Within r2SCAN on r2SCAN+rVV10 geometries, an unsupported (001) nanosheet comprising 6 cationic layers of orthorhombic Pca21-ZrO2 (polarization along the c axis, 1×2 cell, 2 added OH⁻ ions on the positive face and 2 added H⁺ ions on the negative face, 1 La_Zr with 1 H_i in the 53 Å² cell, dopants in the outer cation layer of the positive polar surface) (remark: not checked against measurements) is found to have a doping reaction energy (reactants: H2O and hexagonal La2O3, by-product: monoclinic ZrO2) of -1.721 eV per La.

thermal ALD of Ir on Ir(100) from Ir(CH2CHCHCH2)Cp, then O3, then H2 (doses: 10 Pa for 2 s then 100 Pa for 10 s then 100 Pa for 10 s, with 5 s purges) was studied in a mean-field microkinetic model on optB88-vdW//rev-vdW-DF2 (worse than guessing on published processes) (remark: this model missed its lab check; the model has no sink for the precursor's carbon, so any that stays limits growth; self-limited growth), where its net Ir GPC at 100 °C equals 1.7 atoms/nm², its net Ir GPC at 200 °C equals 1.7 atoms/nm² and its net Ir GPC at 300 °C equals 1.7 atoms/nm².

antipolar o-Hf0.5Zr0.5O2 (Pbca) (film constrained in plane to the (011) net of the polar phase, biaxially strained by +3%, own lowest-energy orientation, alloy modeled by one Hf16Zr16O64 SQS) was studied in DFT-LDA (remark: not checked against measurements), where its shortest edge length of the pseudo-cubic unit cell equals 4.976 Å, its intermediate edge length of the pseudocubic cell equals 5.044 Å and its pseudocubic long-axis length equals 5.354 Å.

The band of the umbrella of CH3 bonded to N (mixed with the antisymmetric deformation of CH3 bonded to Si; 2 modes per cell) at the reacting site before the step O-H* + O-SiMe2(NMe2)* → (O)2SiMe2* + HNMe2 (earlier: SiMe2(NMe2)2 binds at O-H and loses NMe2 as HNMe2) on a-InGaZnO4 with 6.9 surface OH sites per nm² (supercell cross-section 1.2 nm²) was studied in DFT (PBEsol) (remark: not checked against measurements; one small patch, and a learned potential made the glass), where its integrated IR absorption intensity per cell, polarised along the surface normal equals 3.8 km/mol.

Os on In's site in bixbyite In2O3 (space group Ia-3) (charge +3, spin 1, on the In site with 6 O at a mean 2.19 Å, about C2 symmetry, nucleus: In with 6 O at 2.13 to 2.41 Å, 3.43 Å from the atom with the most spin, mean of 2 alike) was studied in hybrid DFT (HSE06), where its e²Qq/h of ¹¹⁵In equals 205 MHz, its η equals 0.52, its ∫(ρ↑ − ρ↓) dV over the atom's Voronoi cell equals 0.007 electrons, its Ns↑ − Ns↓ in the atom's PAW sphere equals 0.003 electrons, its l = 1 component of the spin population in the atom's PAW sphere equals 0.003 electrons and its d-orbital spin population in the atom's PAW sphere equals 0.001 electrons.

Within DFT (PBEsol), Na-substituted m-phase ZrO2 (P21/c) with a Na cation fraction of 6.25% and a compensating O-vacancy fraction of 4.69% (zero stress, one Zr30Na2O61 special quasirandom structure (SQS)) is found to have an εr^S (static, mean) of 19.7, a lowest principal low-frequency permittivity at constant strain, electronic plus ionic of 16.9, an ε2^S (static, ε1^S ≤ ε2^S ≤ ε3^S, principal values) of 20.7 and a maximum principal value of the clamped static dielectric tensor (constant strain) of 21.6.

the reaction Ti(CH3)2Cp2* → Ti(CH3)2(Cp)* + (Cp)* on Si/Ti-terminated C54-TiSi2(131) (axes a < b < c) was studied in RPBE//rev-vdW-DF2 (remark: this method puts whole depositions too far uphill), where its reaction energy for separately adsorbed reactants and products equals -1.52 eV.

the initial intermediate in aqueous-phase W–O bond breaking by HF2⁻ in the WO2(OH)–OWO2OH cluster model of WO3 (1 further explicit water, etchant at 1 mol/L, a path on which the metal first binds the new group; at this point: with the bond whole and a new group other than water on the metal) was studied in ωB97M-V/SMD//B3LYP-D4, where its Wiberg bond order (WBO) of the tungsten–oxygen bond to the leaving group equals 0.71, its intrinsic atomic orbital (IAO) charge on the W center equals 2.10 e, its IAO partial charge of the leaving oxygen atom equals -0.83 e and its W–F Wiberg index for the newly created bond equals 0.60.

The (Ga_Al–Sc_Al) defect complex in wurtzite AlN (charge 0, atom: Ga with 4 N at 1.93 to 1.95 Å, part of the defect) was studied in HSE06 ΔSCF on r2SCAN geometries (remark: such values missed their lab check, which had only other elements), where its Ga 2p core-level binding energy shift relative to substitutional Ga on the Al site in charge state 0 equals 0.00 eV.

The reaction OH* + H2S → SH* + H2O (surface group's replacement) on hexagonal wurtzite ZnO(0001) surface hydroxylated with 5.6 bridge-bonded OH per nm² (periodic surface cell, 1.08 nm²) was studied in rev-vdW-DF2//r2SCAN+rVV10 (remark: not checked against measurements; other bonds change too; the polar slab has an unscreened field; the product isn't quite the equation's), where its energy of the separated products relative to the separated reactants equals -0.85 eV and its desorption energy of the gaseous product equals 0.86 eV.

Within r2SCAN-D4//ωB97X-D3(BJ), the gas-phase silylation MgCp2 + SiH4 → Mg(SiH3)Cp + CpH (remark: not checked against measurements) is found to have a singlet TS enthalpy relative to isolated reactants (T = 298 K) of 134.3 kJ/mol.

Within HSE06 on r2SCAN geometries, an O atom (neighbours Zn at 1.94 Å (which has 4 O), Zn at 1.98 Å (4 O), In at 2.21 Å (6 O), In at 2.26 Å (5 O); 2.57 Å from the defect) at interstitial H (charge -1; as H on metal; nearest metals Zn at 1.7 Å, In at 2.0 Å, Zn at 2.5 Å, Zn at 3.2 Å and In at 3.3 Å) in amorphous InZnO_x (In/Zn = 5/1) (remark: such values missed their lab check; a learned potential made the glass; usually not the lowest form at this charge) is found to have a NQCC C_Q for ¹⁷O of -2.01 MHz and a quadrupole asymmetry parameter η of 0.34.